Q: What does r2SCAN give for amorphous Zr68Si32 (remark: a learned potential made the glass)?
A: The mass density is 5.851 g/cm^3, the mean coordination is 11.88, the bond length averaged over all bonds is 3.061 Å and the formation energy E_f is -0.523 eV/atom.

Task: estimate the r2SCAN+rVV10 result for amorphous Hf74Y15Ti11 oxide (remark: a learned potential made the glass).
Answer: mean Born charge of Hf 5.00 e, mean Born charge of O -2.49 e, mean Born charge of Ti 4.54 e and mean Born charge of Y 3.98 e

Q: What does r2SCAN+rVV10 give for amorphous As27Ge19Te40Se14 (remark: a learned potential made the glass)?
A: The mean Born charge of As is 0.52 e, the mean Born charge of Ge is 2.12 e, the mean Born charge of Se is -1.61 e and the mean Born charge of Te is -0.83 e.

Task: estimate the r2SCAN+rVV10 result for a-Sb₅₈Se₄₂ (remark: a learned potential made the glass).
Answer: mean Born charge of Sb 1.88 e and mean Born charge of Se -2.60 e